an originally pristine α-quartz SiO<sub>2</sub>(0001) siloxane surface that has adsorbed 3.5 HCl per square nanometer (A = 1.44 nm² per surface cell) was studied in r2SCAN+rVV10 (remark: a rebuilt layer, which a real surface needn't reach; from a provisional projection), where its average ICOHP of the intact O–Si back bonds before surface modification (lifted surface O bonded to 1 added H) equals -9.09 eV and its bond-averaged ICOHP after modification between a lifted surface O bound to 1 added H and the Si neighbours to which it is still back-bonded equals -9.46 eV.